DFT results

vdW-DF2 gives KPrS2 (R-3m) (+1.6% biaxial strain in the (0001) plane) an electron spin polarization in an energy window around E_F of 100 % and a maximum spin magnetic moment on a single atom of 1.932 μ_B.
LDA predicts that monoclinic indium monoselenide has a calculated E_gap of 0.9 eV. Experimentally, InSe (phase not stated) has a band gap of 1.2 eV (approximate).